HSE06 predicts that CrAsSiO [Pmma] has a N(E) within ~0.2 eV of EF of 0.220 states/eV per atom, a spin polarisation near the Fermi level of 29.80 % and a maximum site-projected spin moment of 3.333 Bohr magnetons. PET-OMat-S (machine-learned potential) gives Cr₆NiPt [#200] a B0 of 200 GPa. rev-vdW-DF2 predicts that W₂VSnSe₈ [#156] has a net magnetization of 0.08 μB/atom. PBEsol predicts that Sn₂Si₁₁C [#44] has a N(E) within ~0.4 eV of EF of 0.156 states/eV per atom.